Crystal; Space group; System; Theory; Result
Mo3Ru3AgAl; Pmm2; +4.5% shear strain between [010] and [001]; HSE06; calculated electronic band gap 0.00 eV
K3SbO4; P-43n; -4.5% biaxial strain in the (001) plane; PBEsol; "energy relative to the unstrained structure 22.29 meV atom⁻¹; average of the two in-plane principal stresses (tension taken as positive) -4.018 GPa"
β-uranium disilicide; P6/mmm; +3% biaxial strain in the (10-10) plane, other dimensions held; PBEsol; minimum optical phonon frequency ω_min at the Γ point (imaginary modes negative) 161.0 cm⁻¹
Sc2AsSb; P4/mmm; -; PBEsol; density of states N(E) averaged over approximately E_F ± 0.4 eV 0.173 states/eV per atom
SnAg2SSe2; Cmc2_1; -; SOGGA; E_f -0.18 eV per atom
MoNbN2; P-6m2; -; HSE06; E_f -0.74 eV per atom
SnPt4Sr; F-43m; on the lattice of SrAu4Sn; AM05; density of states N(E) averaged over approximately E_F ± 0.2 eV 0.603 states/eV per atom
Si2Ge3; R3m; at 3 GPa; GFN1-xTB (tight binding); average volume per atom 22.6 Å^3/atom